Simulation summary

ScWN3 (Pm)
functional: PBEsol
reciprocal of the direction-averaged inverse hole effective mass: 0.279 mₑ
modulus of rigidity (Hill average): 53.81 GPa
E_Hill: 144.7 GPa
Poisson's ratio (Voigt–Reuss–Hill average): 0.345
vL (polycrystal): 5.823 km/s

SrIn₂P₂ (R-3m, No. 166)
functional: r2SCAN
reciprocal of the direction-averaged inverse hole effective mass: 0.142 mₑ